formula	space group	functional	average electron effective mass [mₑ]
Na3LiH8O4Cl4	C2/m, #12	r2SCAN meta-GGA	0.46